Simulation summary

| compound | symmetry | method | result |
|---|---|---|---|
| SrRh₆B₄ | P6/mmm | r2SCAN | mean atoms-in-molecules (AIM) basin volume for Sr 17.2 Å3; mean atoms-in-molecules (AIM) basin volume for Rh 17.8 Å3; mean atoms-in-molecules (AIM) basin volume for B 7.6 Å3 |
| Mo₂Ga₂C | P6₃/mmc | r2SCAN | mean atoms-in-molecules (AIM) basin volume for Mo 14.0 Å3; mean atoms-in-molecules (AIM) basin volume for Ga 17.6 Å3; mean atoms-in-molecules (AIM) basin volume for C 9.1 Å3 |